Computed values

Within LDA, D03 Fe3Ga is found to have a net magnetic moment μ of 1.5 μB/atom.